ordered In0.6Al0.4As0.2Sb0.8 in R3m by r2SCAN meta-GGA => cell volume per atom 31.5 Å³ per atom
GaAl2P2Sb in I-4m2, at 3 GPa by r2SCAN meta-GGA => cell volume per atom 22.3 Å³ per atom
ordered In0.5Al1.5BP3 in P3m1 by GGA-PBEsol => Hill-averaged shear modulus GH 45.56 GPa, polycrystalline Young's modulus (Hill) 117.3 GPa, elastic constant C11 141.3 GPa, elastic constant C12 60.23 GPa, elastic constant C13 49.75 GPa, elastic constant C33 245.3 GPa
Nb2Tl in I4/mmm by HSE06 hybrid DFT => near-Fermi-level density of states (DOS, window half-width ≈ 0.2 eV) 0.486 states/eV per atom, mean magnitude of the group velocity on the Fermi surface 5.413 10⁵ m/s, Hill-averaged shear modulus GH 80.76 GPa, polycrystalline Young's modulus (Hill) 204.3 GPa, elastic constant C11 234.5 GPa, elastic constant C12 136.4 GPa